DFT results

With DFT-r2SCAN, we obtain for orthorhombic CdMgSTe (Pmc2_1) a shear modulus (Hill average) of 15.51 GPa, a Young's modulus (Hill average) of 42.02 GPa, a Poisson's ratio (Hill average) of 0.355, a longitudinal speed of sound in a polycrystal of 4.019 km/s, a transverse speed of sound in a polycrystal of 1.906 km/s and an elastic Debye temperature of 208.2 K.

Calculations on a tin-on-iron substitution (SnFe) in cubic Ba2FeO6Ta (Fm-3m) (substituted fraction x = 1/4) with DFT-HSE06 (remark: not the ground state; doubtful: the run may have ended in a false, metastable or unconverged electronic or spin state) yield a calculated widest gap near the Fermi level of 2.440 eV and a calculated gap between filled and empty levels of 0.000 eV.

Calculations on a ruthenium-on-silicon substitution (RuSi) in monoclinic O4SiSr2 (substituted fraction x = 1/4) with r2SCAN+D3(BJ) (remark: doubtful: it includes the strain energy of another functional's geometry) yield a substitution energy of 8.47 eV.

Calculations on a silicon-on-carbon substitution (SiC) (next to 3 Ta and 3 Zr) in trigonal C2NTaZr2 (P3m1) (substituted fraction x = 1/8) with DFT-PBEsol yield a substitution energy of 3.25 eV.

With DFT-PBEsol, we obtain for a gold-on-ruthenium substitution (AuRu) in CsCl-type RuTi (substituted fraction x = 1/16) a density of states within about 0.4 eV of the Fermi level of 0.443 states/eV per atom.

Calculations on monoclinic MoN2Ta (P2) with PET-OMAD-S (machine-learned potential) yield a volume of 10.3 Å³ per atom.

Calculations on a carbon-on-nitrogen substitution (CN) (next to 3 Nb and 3 Ta) in hexagonal HfN6Nb4Ta (P-6m2) (substituted fraction x = 1/24) with MS-B86bl yield a density of states within about 0.4 eV of the Fermi level of 0.261 states/eV per atom.

Calculations on a bismuth-on-silicon substitution (BiSi) (site 2 of 7) in 21R-CSi (4.76% Bi-doped) with DFT-r2SCAN yield a lattice constant a of 3.115 Å, a lattice constant c of 53.41 Å, a mean distance from the doped site to its 4 nearest neighbours of 2.215 Å and a change in volume per atom of 3.413 %.